Q: What does r²SCAN+D3(BJ) give for LiAgAl2S4 (space group I-4)?
A: The hole eff. mass (directional harmonic avg.) is 1.562 m₀.

Task: estimate the r²SCAN result for Al2BiSbO8 (space group Cmmm).
Answer: hole eff. mass (directional harmonic avg.) 1.350 m₀

Task: estimate the r²SCAN result for RbKCu2Se2 (space group P-3m1).
Answer: hole eff. mass (directional harmonic avg.) 0.214 m₀

Task: estimate the HSE12 result for InB3As2Sb2 (space group C2).
Answer: hole eff. mass (directional harmonic avg.) 0.184 m₀

Task: estimate the rVV10 result for CaAgSeCl (space group R-3m).
Answer: hole eff. mass (directional harmonic avg.) 0.698 m₀, Voigt–Reuss–Hill shear modulus 15.74 GPa, E_VRH 41.21 GPa, single-crystal elastic constant C11 70.34 GPa and single-crystal elastic constant C12 36.91 GPa

Q: What does r²SCAN+D3(BJ)-ATM give for YAlPAs (space group R3m)?
A: The hole eff. mass (directional harmonic avg.) is 0.383 m₀.

Q: What does HLE17 give for In2Ga2AlP5 (space group R3m)?
A: The hole eff. mass (directional harmonic avg.) is 0.281 m₀.

Task: estimate the GGA-PBEsol result for Rb2Mg2PSb (space group P4mm).
Answer: hole eff. mass (directional harmonic avg.) 0.529 m₀, Voigt–Reuss–Hill shear modulus 16.38 GPa, E_VRH 40.06 GPa, single-crystal elastic constant C11 60.30 GPa and single-crystal elastic constant C12 7.81 GPa

Q: What does r²SCAN give for K4SSe (space group P4/mmm) (remark: doubtful)?
A: The hole eff. mass (directional harmonic avg.) is 3.138 m₀.

Q: What does mTASK give for Cd2Mg5Se7 (space group R3m)?
A: The hole eff. mass (directional harmonic avg.) is 0.591 m₀.

Q: What does optB86b-vdW give for LuInV2O8 (space group I-4) (remark: doubtful)?
A: The hole eff. mass (directional harmonic avg.) is 2.404 m₀.

Q: What does r²SCAN+rVV10 give for NaNCO (space group R3m) (at 5 GPa)?
A: The hole eff. mass (directional harmonic avg.) is 1.909 m₀.

Q: What does r²SCAN give for MgHgZnCdTe4 (space group Cm)?
A: The hole eff. mass (directional harmonic avg.) is 0.256 m₀, the maximum phonon frequency at Γ (simulation cell) is 256.2 cm-1 and the mixing energy relative to MgHgZn2Te4 and MgHgCd2Te4 in the Cm structure is 5.735 meV per atom.

Q: What does GGA-PBEsol give for Li2SiS3 (space group Cc) (remark: doubtful)?
A: The hole eff. mass (directional harmonic avg.) is 1.962 m₀.

Q: What does GGA-PBEsol give for Na2AgTiF7 (space group Cm) (remark: doubtful)?
A: The hole eff. mass (directional harmonic avg.) is 9.238 m₀.

Task: estimate the revTPSS result for Cs2N3Br (space group P4/mbm) (remark: doubtful).
Answer: hole eff. mass (directional harmonic avg.) 3.252 m₀

Task: estimate the r²SCAN result for Cu2ScInS3Te (space group P1).
Answer: hole eff. mass (directional harmonic avg.) 0.538 m₀ and maximum phonon frequency at Γ (simulation cell) 355.3 cm-1

Q: What does LDA+U give for gallium vanadate (space group F-43m) (remark: doubtful)?
A: The hole eff. mass (directional harmonic avg.) is 2.875 m₀.

Task: estimate the r²SCAN result for rock-salt NaBr (space group Fm-3m) (-1% uniaxial strain along [110]).
Answer: hole eff. mass (directional harmonic avg.) 1.034 m₀, strain energy 0.074 meV per atom and uniaxial tensile stress (negative in compression) -0.342 GPa

Q: What does DFT-LDA give for Li6H5F (space group C2/m) (remark: doubtful)?
A: The hole eff. mass (directional harmonic avg.) is 0.680 m₀.

Task: estimate the r²SCAN result for Cu2HfS3 (space group C2/m) (remark: doubtful).
Answer: hole eff. mass (directional harmonic avg.) 1.031 m₀

Q: What does AM05 give for In3NbS4 (space group I-43m)?
A: The hole eff. mass (directional harmonic avg.) is 1.251 m₀.

Q: What does r²SCAN give for Cd2SnSiN4 (space group I-4)?
A: The hole eff. mass (directional harmonic avg.) is 1.019 m₀, the Voigt–Reuss–Hill shear modulus is 68.25 GPa, the E_VRH is 179.1 GPa, the single-crystal elastic constant C11 is 230.1 GPa and the single-crystal elastic constant C12 is 121.3 GPa.

Task: estimate the GAM result for Na2TlNbO4 (space group I-42m).
Answer: hole eff. mass (directional harmonic avg.) 3.263 m₀, Voigt–Reuss–Hill shear modulus 11.74 GPa, E_VRH 31.89 GPa, single-crystal elastic constant C11 79.75 GPa and single-crystal elastic constant C12 27.31 GPa

Task: estimate the HSE result for InAl4SbP4 (space group Cm).
Answer: hole eff. mass (directional harmonic avg.) 0.341 m₀, Voigt–Reuss–Hill shear modulus 43.29 GPa, E_VRH 109.5 GPa, maximum phonon frequency at Γ (simulation cell) 443.5 cm-1, mixing energy relative to InAl4Sb5 and InAl4P5 in the Cm structure 38.07 meV per atom and Poisson's ratio νH in the Hill approximation 0.265

Q: What does r²SCAN give for Mg2Cd4S3Se3 (space group P2/m) (remark: doubtful)?
A: The hole eff. mass (directional harmonic avg.) is 0.373 m₀.

Q: What does r²SCAN give for NaAlTe2 (space group C2)?
A: The hole eff. mass (directional harmonic avg.) is 1.198 m₀.

Task: estimate the r²SCAN result for Zn3PCl3 (space group Pm).
Answer: hole eff. mass (directional harmonic avg.) 0.421 m₀

Task: estimate the SOGGA result for Li2TaNbO6 (space group Imm2).
Answer: hole eff. mass (directional harmonic avg.) 1.645 m₀

Q: What does GGA-PBEsol give for Ca4SOF4 (space group C2/m) (remark: doubtful)?
A: The hole eff. mass (directional harmonic avg.) is 1.218 m₀.

Q: What does r²SCAN+D3(BJ) give for CaZnAsI (space group R-3m)?
A: The hole eff. mass (directional harmonic avg.) is 0.319 m₀.

Task: estimate the DFT-LDA result for CaZrGe2O7 (space group C2).
Answer: hole eff. mass (directional harmonic avg.) 2.080 m₀